Simulation summary

CS2 [P42/mnm], at 1.5 GPa | PBEsol+D3(BJ) (remark: doubtful: it includes the strain energy of another functional's geometry) | enthalpy with the Pnma phase taken as zero: 17.49 meV per atom